Computed values

Task: estimate the HSE12s result for ε-tricobalt nitride.
Answer: magnetization M 1.5 Bohr magnetons per atom

Task: estimate the MS2 result for CrFeCoSn (F-43m) (remark: doubtful: the cells may be in different spin or electronic states, so their differences needn't come from the stated change).
Answer: magnetization M 1.8 Bohr magnetons per atom

Task: estimate the r²SCAN+rVV10 result for YCo2GeAs (Fmm2).
Answer: magnetization M 0.3 Bohr magnetons per atom

When unstrained MnNi3 (Cu3Au type, Pm-3m) is measured, the saturation moment per atom is 1.1 μB (0 K, ordered).
Q: What does LDA (VWN) give for L12 MnNi3 (Pm-3m) (uniaxial [110] strain of +2%, laterally clamped)?
A: The magnetization M is 1.1 Bohr magnetons per atom.

When unstrained Co (P63/mmc) is measured, the saturation moment per atom is 1.715 μB (extrapolated to 0 K).
Task: estimate the PBEsol result for hcp cobalt (uniaxial [1-100] strain of +2%, laterally clamped).
Answer: magnetization M 1.6 Bohr magnetons per atom

Q: What does HSE06 give for Sn2CuO2Cl2 (C2/m)?
A: The magnetization M is 0.1 Bohr magnetons per atom.

Task: estimate the PBEsol result for YTiS (P4/nmm).
Answer: magnetization M 0.2 Bohr magnetons per atom

Task: estimate the HSE06 result for Mn2VAl3 (P4/mmm).
Answer: magnetization M 1.3 Bohr magnetons per atom